Calculated properties

DFT (r2SCAN) run on (010)-oriented ordered Sn0.5Ge0.5O2 surface (space group No. 31), 9.3 Å slab (remark: doubtful: it includes the strain energy of another functional's geometry) finished: γ_surf = 1.38 J/m^2
PET-MAD-S 1.6 (machine-learned potential) run on PbCdSSe (space group No. 156) finished: formation energy per atom = -0.65 eV atom⁻¹
PET-OMat-S (machine-learned potential) run on Al6PSb2As3 (space group No. 6) finished: formation energy per atom = -0.35 eV atom⁻¹
optB86b-vdW run on TaC, (110) film, about 8 Å thick, with Nb for the outermost Ta finished: vacuum work function = 4.02 eV